Simulation summary

formula, symmetry, functional, result
cesium potassium indium fluoride Cs2KIn3F12, R-3m, r2SCAN, size of the K NMR quadrupolar coupling C_Q 4.39 MHz; K NQR frequency ν_NQR (highest line) 2.19 MHz; V_zz at the In nucleus -13.0 ×10²¹ V/m²; η of the EFG at In 0.20; size of the In NMR quadrupolar coupling C_Q 243 MHz; In NQR frequency ν_NQR (highest line) 40.4 MHz
strontium indium selenide SrIn2Se4, Fddd, r²SCAN+rVV10, In–Se nearest-neighbor distance 2.55 angstrom; Sr–Se nearest-neighbor distance 3.21 angstrom
strontium bismuth telluride Sr4BiTe3, Pm-3m, r²SCAN+rVV10, bulk modulus under hydrostatic loading 34.6 GPa
lanthanum silver nitride La3AgN, Cmcm, r²SCAN+rVV10, La 5d projected DOS at the Fermi level (states/eV per La atom) 1.06; La 4f projected DOS at the Fermi level (states/eV per La atom) 0.092; Ag 4d projected DOS at the Fermi level (states/eV per Ag atom) 0.057; N 2p projected DOS at the Fermi level (states/eV per N atom) 0.11
thallium strontium vanadium fluoride Tl2SrV3F12, C2/m, r²SCAN+U, density of electronic states at ε_F 0.21 per eV per atom
BaPd2In, P63/mmc, r2SCAN, Im ε_inter at ħω = 0.5 eV 55; Im ε_inter at ħω = 0.75 eV 26; Im ε_inter at ħω = 1 eV 13; Im ε_inter at ħω = 1.25 eV 7.2; Im ε_inter at ħω = 1.5 eV 5.7; Im ε_inter at ħω = 2 eV 7.0
cesium cobalt manganese chloride CsCoMnCl6, C2, r²SCAN+U+rVV10, Mn–Cl nearest-neighbor distance 2.28 angstrom; Co–Cl nearest-neighbor distance 2.38 angstrom; Cs–Cl nearest-neighbor distance 3.41 angstrom
intermetallic Y3ScZn8, R3m, r2SCAN, reflectance at 450 nm 38 %; reflectance at 550 nm 60 %; reflectance at 633 nm 65 %; reflectance at 650 nm 66 %